Calculated properties

r²SCAN+rVV10 run on CsCmTe₂ (space group P6₃/mmc, no. 194) finished: net magnetic moment = 0.00 μB per formula unit
r²SCAN+U run on ScVO₃ (space group R3̄, no. 148) finished: V–O nearest-neighbor distance = 2.01 Å, Sc–O nearest-neighbor distance = 2.04 Å